Computed values

Compound & Symmetry & Case & Functional & Remark & Result \\
\hline
aqueous Si–Si bond cleavage in SiH(SiH₃)₂-SiH₃ (a cluster model of silicon) by H2O with the assistance of NH₃ & - & 3 further explicit waters, etchant at 1 mol/L, associative path & r2SCAN-D4/SMD//B3LYP-D4 & this method missed its lab check & ΔG‡(25 °C, largest rise from reactants or any earlier minimum) 99.3 kJ/mol; log10(k_Eyring/s⁻¹) per bond at 25 °C with 1 mol/L etchant -4.6 \\
clean Cu(100) surface after uptake of 11.8 Cl atoms/nm² & - & 1.01 nm² cell & rev-vdW-DF2//r2SCAN+rVV10 & a rebuilt layer, which a real surface needn't reach; r2SCAN+rVV10 missed its lab check on level shifts & vacuum level relative to the Fermi level 5.94 eV; Φ(modified) − Φ(unmodified) 1.18 eV \\
polar Pca2₁ ZrO₂ containing La on 12.5% of cation sites together with compensating O-site vacancies on 3.12% of O sites & - & stress-free, one quasi-random Zr28La4O62 cell, single domain, axis 1 the long one and 3 along the polarization as counted from fluorite & LDA & not checked against measurements; the polar phase is strongly distorted; functionals disagree widely & e33 piezoelectric coefficient -0.19 C m⁻² \\
densified form of amorphous SiO₂ & - & one N2 molecule, at one cell's bottleneck, in a ring of 7 Si and 7 O atoms, centred 1.93 Å from the nearest atom of the undisturbed glass, closest contact N to O 2.45 Å & PBE0-D3(BJ) on r2SCAN+rVV10 geometries & not checked against measurements; the glass is a bond-switching model & activation energy for permeation, from the gas phase to the top of the easiest path through the glass 2.14 eV; percolation barrier for diffusion through the glass, measured from the deepest site 2.08 eV \\
a-In–Ga–Zn–O with cation ratio In:Ga:Zn = 2:1:1 & - & Zn atom (bonded to 4 O; 2.42 Å from the defect) at interstitial H (charge +1; as a hydroxyl; nearest metals Zn at 2.2 Å, Ga at 2.4 Å, Zn at 2.4 Å, In at 2.6 Å and In at 2.8 Å) & LAK on r2SCAN geometries & such values missed their lab check; a learned potential made the glass; the sign means little, as η is near 1 & ⁶⁷Zn quadrupole coupling constant (C_Q) -13.9 MHz \\
diamond (C) & - & Nb at a substitutional site (Nb_C) & r2SCAN with HSE06 band edges & not converged with the cell's size; less sure for a partly filled d or f shell; the host's gap may be too narrow & trap level E_t − E_v (1-/0) 3.67 eV; trap depth E_c − E_t (1-/0) 1.63 eV \\
reaction star-C4* → CCC* + C* on Al/Ni-terminated NiAl(110) & - & star-C4: three bare carbon atoms around a fourth & RPBE//rev-vdW-DF2 & not checked against measurements & reaction energy relative to isolated adsorbed species, without coadsorbate interactions -1.15 eV \\
reaction Al(acac)* → Al* + acac* on Al-terminated θ-CuAl2(001) precovered with 10.9 O per nm² & - & 1.46 nm² cell, acac: acetylacetonate & harmonic transition-state theory on r2SCAN+rVV10//rev-vdW-DF2 & the same calculation in rev-vdW-DF2 missed its lab check on clean surfaces' barriers; the surface itself rearranges; the layer rearranges into a lower form than its reference; the layer has a lower arrangement that the search missed; the saddle has no imaginary mode on a rigid slab; counts from the reactant's rearranged layer; the top may be too high, as its layer is in a higher form than the reactant's; may include a further rebuilding of the surface; the barrier may be too low, as DFT didn't follow the whole path & log10 of the forward rate constant in s⁻¹ at 200 °C -7.7; log10 of the forward rate constant in s⁻¹ at 300 °C -4.2; log10 of the forward rate constant in s⁻¹ at 400 °C -1.7 \\
Nb on W's site beside an adatom of H in free-standing monolayer 2H-WSe2 & - & - & r2SCAN+rVV10 with spin–orbit coupling & the same atoms are lower as another defect; such values missed their lab check & trap level E_t − E_v (1-/0) 1.56 eV; trap depth E_c − E_t (1-/0) -0.15 eV; absolute (0/-1) transition level (vacuum level = 0) -3.53 eV \\
transfer of HN(CH₃)₂ from adsorbed Mo(HN(CH₃)₂)(NH) to the Mo/N-terminated β-Mo₂N(001) surface to leave adsorbed Mo(NH) & - & - & rev-vdW-DF2 & this method puts whole depositions too far uphill; the program warned about an electronic state & reaction energy relative to isolated adsorbed species, without coadsorbate interactions 0.25 eV \\
MoSi₂ & I4/mmm & C11b structure, in biaxial tension in (100), equal strains in the plane, free along its normal & r2SCAN & - & biaxial elastic modulus M at small strain 525 GPa \\
Si₂Ge-back-bonded Ge dangling bond near the interface of SiO₂ with strain-free Si₀.₅Ge₀.₅(001) & - & 0.5 Å into the Si0.5Ge0.5 from interface 2, total charge 0, reaction: Ge• + H2 → Ge-H + H & HSE06 & one path at one site in one model; the released atom ends up bonded, not free; this method missed its lab check & energy at the top of the minimum-energy path relative to the unreacted neutral dangling bond and isolated H₂ 1.07 eV; final-state energy relative to the isolated neutral dangling bond and gas-phase H₂ 0.05 eV; reaction energy ΔE_r with non-interacting reactants and non-interacting products 1.24 eV \\
Al₃Sc & Pm3̄m & glide on (111) with slip vector 1/2[11̄0], between atomic planes 2.29 Å apart, under 3% compressive strain along the plane's normal, counting the work against that constant stress & r2SCAN & not checked against measurements & γ_usf, relaxed parallel as well as perpendicular to the slip plane 860 mJ/m²; fraction of the full slip at which the generalized stacking fault energy peaks, also relaxed laterally 0.76 \\
ZB AsGa & - & Ru replacing Ga (Ru_Ga), net spin 0 μB at charge +1 and 1 μB at charge 0 & r2SCAN & this method missed its lab check & trap level E_t − E_v (0/1+) 0.50 eV; trap depth E_c − E_t (0/1+) 0.46 eV \\
gas-phase dissociation S(OMe)2 → S(OMe) + OCH3 & - & - & ωB97M-V//ωB97X-D3(BJ) & not checked against measurements & bond strength (BDE, 0 K) 2.71 eV \\
Al₇InN₈ & Cm & La replacing Al (La_Al), an ordered alloy, on the 2a site with 4 N neighbours at a mean 1.91 Å, with the pure elements as reservoirs & r2SCAN with HSE06 band edges & not converged with the cell's size; not checked against measurements & defect formation energy with E_F halfway between the VBM and CBM 2.45 eV; ground-state defect charge for E_F − E_V = E_g/2 0.00 e \\
the gas-phase dissociation SnF3Cl⁺ → SnF3⁺ + Cl & - & - & ωB97M-V//ωB97X-D3(BJ) & not checked against measurements & 0 K dissociation energy 1.24 eV \\
Mo & Im3̄m & complex of off-centre F_Mo with one O interstitial, 108-site supercell, 2.23 Å apart, sharing no host neighbours, F beside 3 Mo, O beside 5 Mo & PBEsol on rescaled r2SCAN geometries & not checked against measurements; may include binding to the vacancy beside F; the interaction reaches far, so further shells and periodic images may matter & binding energy of the complex (positive if association is favoured) 2.142 eV \\
CH₃NCH adsorbate on the Si termination of TiSi(210) (axis convention b < c < a) & - & - & rev-vdW-DF2 & this method missed its lab check & ΔE_form with CH₄, NH₃ and H₂ gases as the energy reference 1.88 eV \\
NiSi2 & - & B step (close-packed, with a triangular microfacet) on the (111) surface, fluorite structure, unreconstructed, terrace ending in a whole Si-Ni-Si layer, one layer high, from the vicinal (553) surface with terraces 14.3 Å wide, second lowest-energy edge termination in PBEsol at midway chemical potentials, whose least coordinated atom is Ni with 4 neighbours, with 1 fewer Si atom per period than the crystal and its terraces would have & PBEsol & the same calculation in r2SCAN+rVV10 missed its lab check & E_step per period (μ halfway between the pure-element limits) 857 meV; step energy per unit length at chemical potentials midway between the pure-element limits 224.9 meV/Å; nickel-rich step-edge formation energy per repeat (μ_Ni at its pure-element value) 519 meV; silicon-rich step-edge formation energy per repeat (μ_Si at its pure-element value) 1196 meV \\
(2×2)-O_fcc/Ir(111) at θ_O = 0.25 & - & O atom (bonded to H and C, and to Ir of the surface; donating an H bond to O) of intact adsorbed acetylacetone (enol), coverage 0.98 per nm² & RPBE ΔSCF on r2SCAN+rVV10 geometries & its lab check passed, but had no case like this; a bond of the surface opens & O 1s core-level binding energy relative to E_F (calibrated against one experimental peak) 531.52 eV \\
a-In–Ga–Zn–O with cation ratio In:Ga:Zn = 1:2:1 & - & O atom (bonded to 1 In, 1 Ga and 1 Zn; 3.54 Å from the defect) at interstitial H (charge +1; as a hydroxyl; nearest metals Zn at 2.5 Å, Zn at 2.5 Å, Zn at 2.5 Å, Ga at 3.2 Å and Ga at 3.2 Å) & HSE06 on r2SCAN geometries & such values missed their lab check; a learned potential made the glass & ¹⁷O quadrupole coupling C_Q (eQV_zz/h) 5.32 MHz \\
one Sr atom on free-standing monolayer h-BN with a single B vacancy & - & where it lands & r2SCAN+rVV10 & this method missed its lab check & distance from the sheet's mid-plane 1.96 Å \\
transition state in the aqueous cleavage of the Ge-Ge bond of Ge(GeH3)(OH)2-GeH3 (a cluster model of germanium) by acid hydrolysis with H3O⁺ & - & 3 further explicit waters, etchant at 1 mol/L, direct path with no adduct; at this point: Ge-O forms, Ge-Ge breaks and H transfer & ωB97M-V/SMD//B3LYP-D4 & - & Wiberg bond order (WBO) of the germanium–germanium bond to the leaving group 0.19; IAO partial charge of the central Ge 1.27 e; IAO charge on the leaving Ge -0.35 e; Wiberg bond index of the forming Ge–O bond 0.51 \\